Simulation summary

When NiRhCo8 intermetallic in P4/m, tetragonal is calculated with DFT-PBEsol, the compression modulus is 234 GPa. When MgFePt2 in P4/mmm (+1% biaxial strain in the (001) plane) is calculated with rVV10, the electronic density of states near the Fermi level (within about 0.2 eV) is 0.541 states/eV per atom, the avg. Fermi velocity vF is 4.732 10⁵ m/s, the spin polarisation near the Fermi level is -53.68 %, the highest spin magnetic moment among all atomic sites is 3.097 μ_B, the strain energy per atom is 1.836 meV per atom and the mean in-plane normal stress in the tension-positive convention is 1.989 GPa. We ran DFT (r2SCAN) on Ti2C in Pnnm (on the lattice of Sc2C) and found that its electronic density of states near the Fermi level (within about 0.2 eV) is 0.858 states/eV per atom, its Drude plasma energy ħω_p averaged over directions is 3.287 eV and its (ρλ)_avg over directions is 13.13 10⁻¹⁶ Ω m². When Sn2STe in R-3m, rhombohedral (at 2 GPa) is calculated with r²SCAN+rVV10, the atomic volume is 26.7 Å^3/atom.